Calculated properties

| Crystal | Case | Functional | Remark | Result |
|---|---|---|---|---|
| an O vacancy with added N near the interface of amorphous Al2O3 on amorphous InGaZnO4 | 0.7 Å into the amorphous InGaZnO4 from interface 2 | HISS | one site in one model; a lower structure may be missing; includes a wider rearrangement of the stack; an unsure charge correction; not checked against measurements | nitrogen binding energy (positive when bound, relative to the free atom) for a charge-conserving reaction at q = +2 1.60 eV; detachment energy of nitrogen as a free atom when the Fermi level lies at the valence band edge of amorphous InGaZnO₄ 3.68 eV |
| an O vacancy with added N near the interface of amorphous SiO2 on amorphous InGaZnO4 (model 2) | 2.3 Å into the amorphous InGaZnO4 from interface 1 | HISS | one site in one model; includes a wider rearrangement of the stack; not checked against measurements | nitrogen binding energy (positive when bound, relative to the free atom) for a charge-conserving reaction at q = +1 4.63 eV; nitrogen binding energy (positive when bound, relative to the free atom) for a charge-conserving reaction at q = 0 4.36 eV |